Simulation summary

| Formula | Symmetry | Method | Result |
|---|---|---|---|
| intermetallic MoIr$_2$ | No. 71 | r²SCAN | crystal density 18.23 g/cc; decomposition energy ΔE$_d$ (compound minus competing phases) 122 meV atom⁻¹; cohesive energy (E$_{coh}$) 6.87 eV atom⁻¹; total density of states (TDOS) at E$_F$ 0.79 per eV per atom |
| CaCuFS | No. 129 | r²SCAN | crystal density 4.29 g/cc; decomposition energy ΔE$_d$ (compound minus competing phases) 3 meV atom⁻¹; cohesive energy (E$_{coh}$) 4.73 eV atom⁻¹ |